Simulation summary

* bare Co(0001), surface Co atom (bonded to 9 Co, and to Cl of the adsorbate; 0.1 Å above the adsorbate-free surface's top heavy atom; one of 9 alike) beside reacted PCl3 (split into P (on Co) and 3 × Cl (on Co)), coverage 1.19 per nm²: r2SCAN+rVV10 (remark: other products may be lower) Co-Co bond length (min) 2.42 angstrom, maximum Co–Co bond length 2.50 angstrom, interatomic distance of the Co-Cl bond (substrate to adsorbate) 2.32 angstrom